Calculated properties

Crystal; Space group; Theory; Result
BaPd4Si4; I4/m; r2SCAN meta-GGA; "crystallographic density D_x 6.68 g/cm³; cohesive energy 4.71 eV per atom; density of states at the Fermi level 0.56 per eV per atom"
Sr3TaF11; Cmce; r2SCAN+rVV10; "crystallographic density D_x 5.19 g/cm³; energy relative to competing phases 30 meV/atom; cohesive energy 5.57 eV per atom"